Simulation summary

compound, space group, system, method, result
Cs4BiSb3, "P2_1, No. 4", temperature: 300, r²SCAN, lattice thermal conductivity in its best direction at 300 K by the Boltzmann equation in r2SCAN 0.33 W/(m K); mean lattice thermal conductivity with one isotope of each element at 300 K by the Boltzmann equation in r2SCAN 0.23 W/(m K); share of the heat-carrying phonons' scattering that is by four-phonon collisions at 300 K by the Boltzmann equation in r2SCAN 14.7 %; free path beyond which half of the heat is carried at 300 K by the Boltzmann equation in r2SCAN 6.5 nm; lattice thermal conductivity along a at 300 K by the Boltzmann equation in r2SCAN 0.33 W/(m K); lattice thermal conductivity along b at 300 K by the Boltzmann equation in r2SCAN 0.20 W/(m K)
CuBe2GaTe4, "I-4, No. 82", temperature: 300, r²SCAN, lattice thermal conductivity in its best direction at 300 K by the Boltzmann equation in r2SCAN 18.18 W/(m K); mean lattice thermal conductivity with one isotope of each element at 300 K by the Boltzmann equation in r2SCAN 18.56 W/(m K); share of the heat-carrying phonons' scattering that is by four-phonon collisions at 300 K by the Boltzmann equation in r2SCAN 8.9 %; free path beyond which half of the heat is carried at 300 K by the Boltzmann equation in r2SCAN 224.7 nm; lattice thermal conductivity along a at 300 K by the Boltzmann equation in r2SCAN 18.18 W/(m K); lattice thermal conductivity along b at 300 K by the Boltzmann equation in r2SCAN 18.18 W/(m K)
B1 MgS, -, "temperature: 300, grain: 20", r²SCAN+rVV10, lattice thermal conductivity in its best direction at 300 K by the Boltzmann equation in r2SCAN 19.00 W/(m K); mean lattice thermal conductivity with one isotope of each element at 300 K by the Boltzmann equation in r2SCAN 20.11 W/(m K); share of the heat-carrying phonons' scattering that is by four-phonon collisions at 300 K by the Boltzmann equation in r2SCAN 20.3 %; free path beyond which half of the heat is carried at 300 K by the Boltzmann equation in r2SCAN 20.3 nm; lattice thermal conductivity along a at 300 K by the Boltzmann equation in r2SCAN 19.00 W/(m K); lattice thermal conductivity along b at 300 K by the Boltzmann equation in r2SCAN 19.00 W/(m K)
Mo2O3(PO4)2, "Fmm2, No. 42", temperature: 300, r²SCAN, lattice thermal conductivity in its best direction at 300 K by the Boltzmann equation in r2SCAN 2.82 W/(m K); mean lattice thermal conductivity with one isotope of each element at 300 K by the Boltzmann equation in r2SCAN 1.85 W/(m K); share of the heat-carrying phonons' scattering that is by four-phonon collisions at 300 K by the Boltzmann equation in r2SCAN 34.8 %; free path beyond which half of the heat is carried at 300 K by the Boltzmann equation in r2SCAN 1.9 nm; lattice thermal conductivity along a at 300 K by the Boltzmann equation in r2SCAN 2.82 W/(m K); lattice thermal conductivity along b at 300 K by the Boltzmann equation in r2SCAN 1.42 W/(m K)
RbAl3GeSb2, "Ama2, No. 40", temperature: 300, r²SCAN, lattice thermal conductivity in its best direction at 300 K by the Boltzmann equation in r2SCAN 0.94 W/(m K); mean lattice thermal conductivity with one isotope of each element at 300 K by the Boltzmann equation in r2SCAN 0.91 W/(m K); share of the heat-carrying phonons' scattering that is by four-phonon collisions at 300 K by the Boltzmann equation in r2SCAN 25.5 %; free path beyond which half of the heat is carried at 300 K by the Boltzmann equation in r2SCAN 4.7 nm; lattice thermal conductivity along a at 300 K by the Boltzmann equation in r2SCAN 0.94 W/(m K); lattice thermal conductivity along b at 300 K by the Boltzmann equation in r2SCAN 0.90 W/(m K)
ZnGa2GeN4, "Pmn2_1, No. 31", temperature: 300, r²SCAN, lattice thermal conductivity in its best direction at 300 K by the Boltzmann equation in r2SCAN 94.57 W/(m K); mean lattice thermal conductivity with one isotope of each element at 300 K by the Boltzmann equation in r2SCAN 99.71 W/(m K); share of the heat-carrying phonons' scattering that is by four-phonon collisions at 300 K by the Boltzmann equation in r2SCAN 3.6 %; free path beyond which half of the heat is carried at 300 K by the Boltzmann equation in r2SCAN 588.1 nm; lattice thermal conductivity along a at 300 K by the Boltzmann equation in r2SCAN 89.05 W/(m K); lattice thermal conductivity along b at 300 K by the Boltzmann equation in r2SCAN 90.54 W/(m K)
Li2MgCrRe2B6P12, "Cm, No. 8", temperature: 300, r²SCAN, lattice thermal conductivity in its best direction at 300 K by the Boltzmann equation in r2SCAN 16.73 W/(m K); mean lattice thermal conductivity with one isotope of each element at 300 K by the Boltzmann equation in r2SCAN 12.07 W/(m K); share of the heat-carrying phonons' scattering that is by four-phonon collisions at 300 K by the Boltzmann equation in r2SCAN 7.5 %; free path beyond which half of the heat is carried at 300 K by the Boltzmann equation in r2SCAN 60.2 nm; lattice thermal conductivity along a at 300 K by the Boltzmann equation in r2SCAN 16.73 W/(m K); lattice thermal conductivity along b at 300 K by the Boltzmann equation in r2SCAN 15.86 W/(m K)
BaSnGe, "Pnma, No. 62", temperature: 300, r²SCAN, lattice thermal conductivity in its best direction at 300 K by the Boltzmann equation in r2SCAN 0.95 W/(m K); mean lattice thermal conductivity with one isotope of each element at 300 K by the Boltzmann equation in r2SCAN 0.75 W/(m K); share of the heat-carrying phonons' scattering that is by four-phonon collisions at 300 K by the Boltzmann equation in r2SCAN 14.4 %; free path beyond which half of the heat is carried at 300 K by the Boltzmann equation in r2SCAN 14.3 nm; lattice thermal conductivity along a at 300 K by the Boltzmann equation in r2SCAN 0.62 W/(m K); lattice thermal conductivity along b at 300 K by the Boltzmann equation in r2SCAN 0.95 W/(m K)
La2Be2SiO7, "C2/c, No. 15", -, r²SCAN, lattice thermal conductivity in its best direction at 300 K by the Boltzmann equation in r2SCAN 7.12 W/(m K)
LaAgZnTeO6, "P2_1, No. 4", temperature: 300, r²SCAN, lattice thermal conductivity in its best direction at 300 K by the Boltzmann equation in r2SCAN 1.98 W/(m K); mean lattice thermal conductivity with one isotope of each element at 300 K by the Boltzmann equation in r2SCAN 1.77 W/(m K); share of the heat-carrying phonons' scattering that is by four-phonon collisions at 300 K by the Boltzmann equation in r2SCAN 14.7 %; free path beyond which half of the heat is carried at 300 K by the Boltzmann equation in r2SCAN 20.7 nm; lattice thermal conductivity along a at 300 K by the Boltzmann equation in r2SCAN 1.86 W/(m K); lattice thermal conductivity along b at 300 K by the Boltzmann equation in r2SCAN 1.98 W/(m K)
LiTlTe2, "I-42d, No. 122", temperature: 300, r²SCAN, lattice thermal conductivity in its best direction at 300 K by the Boltzmann equation in r2SCAN 2.36 W/(m K); mean lattice thermal conductivity with one isotope of each element at 300 K by the Boltzmann equation in r2SCAN 2.22 W/(m K); share of the heat-carrying phonons' scattering that is by four-phonon collisions at 300 K by the Boltzmann equation in r2SCAN 22.0 %; free path beyond which half of the heat is carried at 300 K by the Boltzmann equation in r2SCAN 116.6 nm; lattice thermal conductivity along a at 300 K by the Boltzmann equation in r2SCAN 2.12 W/(m K); lattice thermal conductivity along b at 300 K by the Boltzmann equation in r2SCAN 2.12 W/(m K)
Ga2Al4O9, "P-3c1, No. 165", -, r²SCAN, lattice thermal conductivity in its best direction at 300 K by the Boltzmann equation in r2SCAN 17.52 W/(m K)
Ba2Y2O5, "C2/m, No. 12", -, r²SCAN, lattice thermal conductivity in its best direction at 300 K by the Boltzmann equation in r2SCAN 5.34 W/(m K)
KSnSb, "P6_3mc, No. 186", temperature: 300, r²SCAN+rVV10, lattice thermal conductivity in its best direction at 300 K by the Boltzmann equation in r2SCAN 2.91 W/(m K); mean lattice thermal conductivity with one isotope of each element at 300 K by the Boltzmann equation in r2SCAN 2.52 W/(m K); share of the heat-carrying phonons' scattering that is by four-phonon collisions at 300 K by the Boltzmann equation in r2SCAN 16.9 %; free path beyond which half of the heat is carried at 300 K by the Boltzmann equation in r2SCAN 38.4 nm; lattice thermal conductivity along a at 300 K by the Boltzmann equation in r2SCAN 2.91 W/(m K); lattice thermal conductivity along b at 300 K by the Boltzmann equation in r2SCAN 2.91 W/(m K)
TlIn3Te3, "Pnnm, No. 58", temperature: 300, r²SCAN+rVV10, lattice thermal conductivity in its best direction at 300 K by the Boltzmann equation in r2SCAN 0.91 W/(m K); mean lattice thermal conductivity with one isotope of each element at 300 K by the Boltzmann equation in r2SCAN 0.68 W/(m K); share of the heat-carrying phonons' scattering that is by four-phonon collisions at 300 K by the Boltzmann equation in r2SCAN 13.4 %; free path beyond which half of the heat is carried at 300 K by the Boltzmann equation in r2SCAN 35.2 nm; lattice thermal conductivity along a at 300 K by the Boltzmann equation in r2SCAN 0.47 W/(m K); lattice thermal conductivity along b at 300 K by the Boltzmann equation in r2SCAN 0.64 W/(m K)
wurtzite SiC, -, -, r²SCAN, lattice thermal conductivity in its best direction at 300 K by the Boltzmann equation in r2SCAN 501.60 W/(m K)